Relaxed structures from a DFT study of H2O adsorbed on Ru(0001) precovered with 6.9 Cl per nm²

They can include metastable forms and reference structures, such as a clean host or a free molecule. Learned potentials proposed many of the starting structures, and made any amorphous part.

A slab (Cl7H2ORu64), relaxed in rev-vdW-DF2 with the first 32 atoms held:
74
Lattice="10.8425 0 0 -5.4212 9.3898 0 0 0 22.5" pbc="T T F"
Ru 0 1.565 6
Ru 2.711 1.565 6
Ru 5.421 1.565 6
Ru 8.132 1.565 6
Ru -1.355 3.912 6
Ru 1.355 3.912 6
Ru 4.066 3.912 6
Ru 6.777 3.912 6
Ru -2.711 6.26 6
Ru 0 6.26 6
Ru 2.711 6.26 6
Ru 5.421 6.26 6
Ru -4.066 8.607 6
Ru -1.355 8.607 6
Ru 1.355 8.607 6
Ru 4.066 8.607 6
Ru 1.355 0.783 8.138
Ru 4.066 0.783 8.138
Ru 6.777 0.783 8.138
Ru 9.487 0.783 8.138
Ru 0 3.13 8.138
Ru 2.711 3.13 8.138
Ru 5.421 3.13 8.138
Ru 8.132 3.13 8.138
Ru -1.355 5.477 8.138
Ru 1.355 5.477 8.138
Ru 4.066 5.477 8.138
Ru 6.777 5.477 8.138
Ru -2.711 7.825 8.138
Ru 0 7.825 8.138
Ru 2.711 7.825 8.138
Ru 5.421 7.825 8.138
Ru 0.012 1.553 10.27
Ru 2.705 1.565 10.287
Ru 5.421 1.571 10.267
Ru 8.136 1.56 10.266
Ru -1.359 3.915 10.269
Ru 1.371 3.909 10.279
Ru 4.063 3.899 10.279
Ru 6.774 3.91 10.266
Ru -2.707 6.263 10.275
Ru 0.008 6.256 10.266
Ru 2.708 6.256 10.266
Ru 5.437 6.262 10.264
Ru -4.054 8.609 10.283
Ru -1.36 8.603 10.274
Ru 1.363 8.606 10.264
Ru 4.067 8.605 10.266
Ru 4.089 0.782 12.316
Ru 6.76 0.767 12.313
Ru 9.48 0.798 12.311
Ru -0.009 3.107 12.297
Ru 8.136 3.112 12.322
Ru 5.449 3.154 12.331
Ru 6.787 5.441 12.322
Ru -1.321 5.49 12.32
Ru 1.319 5.484 12.33
Ru 4.061 5.498 12.3
Ru 0.012 7.844 12.313
Ru 2.733 7.818 12.322
Ru 5.398 7.821 12.313
Ru 1.352 0.772 12.353
Ru 2.723 3.141 12.359
Ru -2.721 7.793 12.351
Cl 5.462 0.08 14.264
Cl 9.462 2.26 14.263
Cl 4.025 7.106 14.266
Cl 6.298 4.188 14.363
Cl 0.016 5.549 14.368
O 1.277 0.761 14.498
Cl 2.858 3.274 14.702
Cl -2.889 7.494 14.689
H 1.806 1.543 14.826
H -3.699 9.314 14.817

A slab (Cl7H2ORu64), relaxed in rev-vdW-DF2 with the first 32 atoms held:
74
Lattice="10.8425 0 0 -5.4212 9.3898 0 0 0 22.5" pbc="T T F"
Ru 0 1.565 6
Ru 2.711 1.565 6
Ru 5.421 1.565 6
Ru 8.132 1.565 6
Ru -1.355 3.912 6
Ru 1.355 3.912 6
Ru 4.066 3.912 6
Ru 6.777 3.912 6
Ru -2.711 6.26 6
Ru 0 6.26 6
Ru 2.711 6.26 6
Ru 5.421 6.26 6
Ru -4.066 8.607 6
Ru -1.355 8.607 6
Ru 1.355 8.607 6
Ru 4.066 8.607 6
Ru 1.355 0.783 8.138
Ru 4.066 0.783 8.138
Ru 6.777 0.783 8.138
Ru 9.487 0.783 8.138
Ru 0 3.13 8.138
Ru 2.711 3.13 8.138
Ru 5.421 3.13 8.138
Ru 8.132 3.13 8.138
Ru -1.355 5.477 8.138
Ru 1.355 5.477 8.138
Ru 4.066 5.477 8.138
Ru 6.777 5.477 8.138
Ru -2.711 7.825 8.138
Ru 0 7.825 8.138
Ru 2.711 7.825 8.138
Ru 5.421 7.825 8.138
Ru 0.005 1.555 10.283
Ru 2.702 1.56 10.271
Ru 5.434 1.566 10.266
Ru 8.141 1.56 10.276
Ru -1.354 3.899 10.268
Ru 1.36 3.913 10.264
Ru 4.067 3.913 10.263
Ru 6.784 3.916 10.267
Ru -2.713 6.268 10.279
Ru 0.004 6.263 10.267
Ru 2.714 6.255 10.268
Ru 5.433 6.258 10.264
Ru -4.054 8.611 10.288
Ru -1.359 8.595 10.28
Ru 1.355 8.602 10.263
Ru 4.071 8.614 10.273
Ru 6.774 0.749 12.318
Ru 4.061 0.803 12.299
Ru 9.472 0.808 12.349
Ru 2.732 3.132 12.313
Ru 5.404 3.131 12.313
Ru 8.096 3.139 12.327
Ru 0.015 3.152 12.312
Ru 6.785 5.443 12.331
Ru -1.331 5.473 12.304
Ru 1.344 5.46 12.319
Ru 4.071 5.499 12.314
Ru 2.721 7.809 12.32
Ru 5.414 7.804 12.312
Ru 0.028 7.852 12.328
Ru 1.351 0.79 12.353
Ru -2.705 7.811 12.36
Cl 4.016 2.415 14.26
Cl 0.087 4.693 14.267
Cl 4.122 6.968 14.265
Cl 7.299 4.221 14.368
Cl 0.753 8.939 14.363
O 1.38 0.873 14.499
Cl 9.289 1.109 14.685
Cl -2.649 7.638 14.704
H 1.795 0.026 14.827
H 0.433 0.903 14.817

A slab (Cl7H2ORu64), relaxed in rev-vdW-DF2 with the first 32 atoms held:
74
Lattice="10.8425 0 0 -5.4212 9.3898 0 0 0 22.5" pbc="T T F"
Ru 0 1.565 6
Ru 2.711 1.565 6
Ru 5.421 1.565 6
Ru 8.132 1.565 6
Ru -1.355 3.912 6
Ru 1.355 3.912 6
Ru 4.066 3.912 6
Ru 6.777 3.912 6
Ru -2.711 6.26 6
Ru 0 6.26 6
Ru 2.711 6.26 6
Ru 5.421 6.26 6
Ru -4.066 8.607 6
Ru -1.355 8.607 6
Ru 1.355 8.607 6
Ru 4.066 8.607 6
Ru 1.355 0.783 8.138
Ru 4.066 0.783 8.138
Ru 6.777 0.783 8.138
Ru 9.487 0.783 8.138
Ru 0 3.13 8.138
Ru 2.711 3.13 8.138
Ru 5.421 3.13 8.138
Ru 8.132 3.13 8.138
Ru -1.355 5.477 8.138
Ru 1.355 5.477 8.138
Ru 4.066 5.477 8.138
Ru 6.777 5.477 8.138
Ru -2.711 7.825 8.138
Ru 0 7.825 8.138
Ru 2.711 7.825 8.138
Ru 5.421 7.825 8.138
Ru 0 1.569 10.285
Ru 2.712 1.566 10.28
Ru 5.429 1.558 10.266
Ru 8.146 1.552 10.277
Ru -1.342 3.907 10.264
Ru 1.363 3.905 10.283
Ru 4.07 3.904 10.274
Ru 6.77 3.913 10.265
Ru 2.711 6.244 10.265
Ru -2.709 6.264 10.262
Ru 0.004 6.264 10.266
Ru 5.425 6.26 10.263
Ru -4.066 8.605 10.266
Ru -1.353 8.606 10.274
Ru 1.358 8.61 10.278
Ru 4.076 8.615 10.274
Ru 1.363 0.758 12.322
Ru 4.077 0.78 12.336
Ru 6.769 0.799 12.325
Ru 0.004 3.143 12.344
Ru 5.424 3.107 12.319
Ru 8.132 3.153 12.295
Ru -1.381 5.48 12.301
Ru 1.324 5.503 12.324
Ru 4.088 5.487 12.31
Ru 6.796 5.47 12.312
Ru -2.724 7.848 12.322
Ru 0.011 7.793 12.33
Ru 2.736 7.812 12.305
Ru 5.412 7.8 12.318
Ru 9.479 0.787 12.359
Ru 2.728 3.159 12.351
Cl 5.673 1.667 14.304
Cl 8.054 4.727 14.257
Cl 4.221 6.944 14.265
Cl -2.944 9.234 14.306
Cl 0.678 6.704 14.377
O -0.05 3.284 14.479
Cl 9.241 0.794 14.705
Cl 2.872 3.47 14.692
H -0.5 2.46 14.825
H 0.892 3.301 14.814

A slab (Cl7H2ORu64), relaxed in rev-vdW-DF2 with the first 32 atoms held:
74
Lattice="10.8425 0 0 -5.4212 9.3898 0 0 0 22.5" pbc="T T F"
Ru 0 1.565 6
Ru 2.711 1.565 6
Ru 5.421 1.565 6
Ru 8.132 1.565 6
Ru -1.355 3.912 6
Ru 1.355 3.912 6
Ru 4.066 3.912 6
Ru 6.777 3.912 6
Ru -2.711 6.26 6
Ru 0 6.26 6
Ru 2.711 6.26 6
Ru 5.421 6.26 6
Ru -4.066 8.607 6
Ru -1.355 8.607 6
Ru 1.355 8.607 6
Ru 4.066 8.607 6
Ru 1.355 0.783 8.138
Ru 4.066 0.783 8.138
Ru 6.777 0.783 8.138
Ru 9.487 0.783 8.138
Ru 0 3.13 8.138
Ru 2.711 3.13 8.138
Ru 5.421 3.13 8.138
Ru 8.132 3.13 8.138
Ru -1.355 5.477 8.138
Ru 1.355 5.477 8.138
Ru 4.066 5.477 8.138
Ru 6.777 5.477 8.138
Ru -2.711 7.825 8.138
Ru 0 7.825 8.138
Ru 2.711 7.825 8.138
Ru 5.421 7.825 8.138
Ru -0.001 1.563 10.28
Ru 2.713 1.563 10.273
Ru 5.42 1.56 10.266
Ru 8.142 1.562 10.283
Ru -1.358 3.91 10.285
Ru 1.357 3.913 10.266
Ru 4.064 3.909 10.262
Ru 6.788 3.903 10.264
Ru -0.002 6.247 10.275
Ru -2.692 6.254 10.277
Ru 2.712 6.256 10.263
Ru 5.418 6.265 10.265
Ru -4.056 8.604 10.267
Ru -1.356 8.603 10.278
Ru 1.369 8.615 10.265
Ru 4.075 8.607 10.274
Ru 1.364 0.775 12.336
Ru 4.099 0.788 12.33
Ru 6.739 0.796 12.323
Ru 0.025 3.135 12.322
Ru 2.685 3.13 12.321
Ru 8.122 3.119 12.345
Ru 5.406 3.151 12.301
Ru 1.372 5.498 12.318
Ru 4.082 5.464 12.312
Ru 6.757 5.465 12.295
Ru -2.729 7.822 12.326
Ru 0.024 7.808 12.306
Ru 2.713 7.8 12.31
Ru 5.443 7.833 12.32
Ru 9.471 0.752 12.351
Ru -1.363 5.481 12.359
Cl 1.376 2.606 14.301
Cl 5.354 4.74 14.256
Cl 1.523 6.954 14.266
Cl -4.03 8.31 14.31
Cl 5.375 0.743 14.377
O 7.969 3.091 14.481
Cl 9.277 0.469 14.692
Cl -1.479 5.674 14.706
H 8.423 2.265 14.814
H 8.458 3.89 14.829
